DFT results

hybrid DFT (HSE06) run on CdHgZn₃Te₅(11-20) (R3m, #160), 8.8 Å film finished: E_surf = 0.20 J/m²
PET-OMat-S (machine-learned potential) run on Ti₂Ta₂Zn(001) (Fmmm, #69), 11.0 Å film finished: E_surf = 2.14 J/m²
hybrid DFT (HSE06) run on ZrAu₂(100) (I4/mmm, #139), 8.9 Å film (remark: doubtful: it includes the strain energy of another functional's geometry) finished: E_surf = 1.89 J/m²
DFT (r2SCAN) run on MnAu₃(100) (I4/mmm, #139), 4.0 Å film finished: E_surf = 1.17 J/m²
PET-OMat-S (machine-learned potential) run on MgPd₃Au₃(10-11) (P6₃/m, #176), 7.6 Å film finished: E_surf = 1.25 J/m²
r²SCAN+rVV10 run on V₂CuGa(010) (P2₁/m, #11), 9.4 Å film finished: E_surf = 2.38 J/m²
DFT-PBEsol run on BaIr(10-10) (P6₃/mmc, #194), 11.3 Å film (remark: doubtful: the cells may differ in a second way, such as a distortion that only some of them made, so their differences needn't come from the stated change) finished: E_surf = 0.88 J/m²
DFT (r2SCAN) run on Y₃NiAl₃Ge₂(10-10) (P-62m, #189), 17.9 Å film finished: E_surf = 1.15 J/m²
DFT-PBEsol run on NbNiB₂(001) (Pnma, #62), 12.2 Å film finished: E_surf = 3.29 J/m²
r²SCAN+rVV10+SOC run on SrLa2P (R3m), (11-20) surface, 6.1 Å film (remark: doubtful: it includes the strain energy of another functional's geometry) finished: E_surf = 0.82 J/m²
PET-MAD-S 1.6 (machine-learned potential) run on Ti₂WAl(110) (P4/mmm, #123), 11.4 Å film finished: E_surf = 2.35 J/m²
hybrid DFT (HSE06) run on Fe9Ge (C2/m), (010) surface, 7.9 Å film (remark: doubtful: it includes the strain energy of another functional's geometry) finished: E_surf = 1.93 J/m²